α-cristobalite SiO2(101) with 4.9 NH2 per nm², etch step (*O)3SiF + HF(g) + H2O(g) → (*O)2SiF2 + *OH + H2O(g) (HF breaking the Si-O back bond, with H2O as the proton's relay), 1.63 nm² cell / HSE06-D3(BJ)//r2SCAN+rVV10 (remark: r2SCAN+rVV10 missed its lab check on barriers; a proton is already shared or passed in the adsorbed state; other bonds change too; the surface is metastable, as it has a lower form) / activation barrier (from the adsorbed state): 1.47 eV
Ge(111) surface with each topmost Ge atom bonded to one H atom, etch step (*Ge)GeHF2 + H2O(g) → *GeH + GeHF2(OH)(g) (H2O breaking the last Ge-Ge back bond), 1.25 nm² cell / RPBE//r2SCAN+rVV10 (remark: r2SCAN+rVV10 missed its lab check on barriers) / activation barrier (from the adsorbed state): 1.71 eV / transition-state energy (relative to the separated reactants): 1.81 eV / reverse barrier (from the adsorbed products): 1.50 eV / overall barrier (largest rise from any state to a later one, desorption included): 1.81 eV